First-principles data

PBE+D3(BJ) predicts that the neutral Mo self-interstitial in MoSSe [P3m1] (36 atoms/cell) has a maximum host-atom displacement of 1.504 Å.
GGA-PBEsol predicts that a neutral In interstitial in InLiO [P4/mmm] (24-atom cell) has a maximum host-atom displacement of 1.913 Å.
GGA-PBEsol predicts that neutral interstitial Li in Ge3Si [R-3m] (32 atoms/cell) has a maximum host-atom displacement of 0.112 Å.
r²SCAN predicts that neutral interstitial B in MoN [P63/mmc] (32 atoms/cell) has a maximum host-atom displacement of 0.272 Å.
GGA-PBE gives the neutral Pt self-interstitial in Al3CuPt [P3m1] (30 atoms/cell) a maximum host-atom displacement of 2.850 Å.
GGA-PBEsol gives the neutral Sb self-interstitial in AsIn2Sb [P3m1] (36 atoms/cell) a maximum host-atom displacement of 0.189 Å.
GGA-PBE predicts that the neutral Al self-interstitial in AlGa3InN5 [Cm] (30 atoms/cell) has a maximum host-atom displacement of 0.549 Å.
r²SCAN+rVV10 predicts that the neutral S self-interstitial in CdPbSSe [R3m] (28 atoms/cell) has a maximum host-atom displacement of 0.703 Å.
PBE+D3(BJ) predicts that the neutral S self-interstitial in Ga2In2S3Se [P3m1] (32 atoms/cell) has a maximum host-atom displacement of 1.078 Å.
GGA-PBEsol predicts that a neutral O-site vacancy (site 1 of 6) in Hf3O8Zr [Pmm2] (48 atoms/cell) has a maximum host-atom displacement of 0.160 Å.
GGA-PBEsol predicts that the neutral Pt self-interstitial in AsPPt10Tl2 [Pmmm] (28 atoms/cell) has a maximum host-atom displacement of 0.322 Å.
GGA-PBE predicts that neutral interstitial Li in spinel CoGa2O4 (28 atoms/cell) has a maximum host-atom displacement of 1.382 Å.
GGA-PBE gives neutral interstitial B in Si2Ta [Fddd] (36 atoms/cell) a maximum host-atom displacement of 0.328 Å.
GGA-PBE gives the neutral As self-interstitial in AsGa2N [P3m1] (36 atoms/cell) a maximum host-atom displacement of 1.069 Å.
rVV10 predicts that neutral interstitial Li in GeO2Sn [P4/nmm] (32 atoms/cell) has a maximum host-atom displacement of 0.168 Å.
LDA gives neutral interstitial Cu in MgTe [F-43m] (32 atoms/cell) a maximum host-atom displacement of 0.039 Å.
GGA-PBEsol predicts that the neutral Te self-interstitial in CdHg5Te6 [P1] (24 atoms/cell) has a maximum host-atom displacement of 1.282 Å.
GGA-PBE predicts that the neutral Li self-interstitial in AsFeLi [P4/nmm] (24 atoms/cell) (remark: doubtful) has a maximum host-atom displacement of 0.280 Å.
GGA-PBEsol predicts that the neutral Bi self-interstitial in half-Heusler BiNiY [F-43m] (24 atoms/cell) has a maximum host-atom displacement of 0.223 Å.
GGA-PBEsol gives a neutral Sc interstitial in La2YScO6 [Amm2] (30-atom cell) a maximum host-atom displacement of 0.222 Å.
GGA-PBEsol gives a neutral Li interstitial in rock-salt YAs [Fm-3m] (32-atom cell) a maximum host-atom displacement of 0.197 Å.
r²SCAN gives a neutral N interstitial in Ta2Si [I4/mcm] (24-atom cell) a maximum host-atom displacement of 0.080 Å.
PBE+D3(BJ) predicts that a neutral Bi-on-S antisite defect in BiCl2CuS [Cmcm] (30 atoms/cell) has a maximum host-atom displacement of 0.812 Å.
GGA-PBEsol predicts that neutral interstitial F in alpha-CdIn2Se4 (28 atoms/cell) has a maximum host-atom displacement of 0.207 Å.